DFT results

With RPBE//rev-vdW-DF2, we obtain for the dissociation step Al(CH$_{3}$CH(CH$_{2}$)CH$_{3}$)2F(ad) → Al(CH$_{3}$CH(CH$_{2}$)CH$_{3}$)2(ad) + F(ad) on the Al/Rh-terminated RhAl(110) slab (remark: this method puts whole depositions too far uphill) a reaction energy (each species adsorbed separately) of 0.50 eV.
Calculations on *CH$_{3}$N(CH)CHCH(O)N(CH$_{3}$)CH$_{3}$ → *CH$_{3}$N(C)CHCH(O)N(CH$_{3}$)CH$_{3}$ + *H over Co(0001) with optB88-vdW//rev-vdW-DF2 (remark: not checked against measurements) yield a reaction energy (each species adsorbed separately) of -0.17 eV.